1. clean W(110) surface, Si2Cl6 adsorbed on a full inhibitor layer of butanethiol (bound by BuSH → C4H9S* + ½ H2; 6.1 per nm²), 1.48 nm² periodic slab, gas held at 10 Pa: transition-state theory on optB88-vdW//r2SCAN+rVV10 (remark: not checked against measurements; with estimated vibrations) log10(equilibrium coverage) of the molecularly adsorbed species at 400 °C, as a fraction of sites and with reactions neglected -10.2
2. TiN(111) with NH adsorbed at full coverage in the would-be N positions of the next layer, reaction N-H* + MoOCl4 → N-MoCl4(OH)*, slab cell with a surface area of 0.93 nm²: RPBE//r2SCAN+rVV10 (remark: r2SCAN+rVV10 missed its lab check on barriers; crowded by its periodic images; the adsorbed molecule is an ion) reaction barrier from the adsorbed state 1.71 eV
3. clean Ru(0001) surface, tricarbonyl(trimethylenemethane)ruthenium adsorbed on a full inhibitor layer of 1,2-ethanedithiol (bound by ethanedithiol → C2H5S2* + ½ H2; 3.2 per nm²), slab cell with a surface area of 1.57 nm²: rev-vdW-DF2//r2SCAN+rVV10 (remark: not checked against measurements) molecular E_ads, negative for exothermic adsorption -0.35 eV
4. amorphous SiO2 surface bearing 4.1 OH groups per nm², reaction C8H18O3P* + H2 → OctPO3H2 + H* at a full inhibitor layer of octylphosphonic acid (bound by OctPO3H2 + OH* → PC8H18O3* + H2O; 4.1 per nm²), 1.45 nm² periodic slab, gas held at 10 Pa: transition-state theory on r2SCAN+rVV10 (remark: this method missed its lab check on layers' densities and losses; one patch of a glass that a learned potential made; the loss may only thin the layer; the reference surface relaxed to a lower form; the slab has a lower form) log10 of the site-normalized net reaction rate in s⁻¹ at 150 °C, with competing channels neglected -17.0, log10 of the site-normalized net reaction rate in s⁻¹ at 250 °C, with competing channels neglected -13.0, log10 of the site-normalized net reaction rate in s⁻¹ at 350 °C, with competing channels neglected -10.4, log10 of the site-normalized net reaction rate in s⁻¹ at 450 °C, with competing channels neglected -8.6
5. OH-covered m-HfO2(-111) (terminal hydroxyls: 2.3 nm⁻², bridging hydroxyls: 2.3 nm⁻²), reaction O-H* + MoO2Cl2 → O-MoO2Cl* + HCl at a full inhibitor layer of (dimethylamino)trimethylsilane (bound by SiMe3(NMe2) + H* → SiC3H9* + C2H7N; 3.1 per nm²), slab cell with a surface area of 1.31 nm²: optB88-vdW//r2SCAN+rVV10 (remark: not checked against measurements; from a constrained structure, not a true saddle; the products lie above the transition state) transition-state energy relative to the separated reactants 0.97 eV, change in transition-state energy on inhibition, inhibited minus uninhibited, most favourable site on each surface 2.65 eV
6. clean Cu(111) surface, reaction Ir(MeCp)(chd) → C12H14Ir* + H* (by C-H scission; Ir(MeCp)(chd) = (1,3-cyclohexadiene)(methylcyclopentadienyl)iridium), slab cell with a surface area of 0.88 nm²: rev-vdW-DF2//r2SCAN+rVV10 (remark: not checked against measurements) reaction energy from the separated reactants to the adsorbed products, with the surface annealed -0.31 eV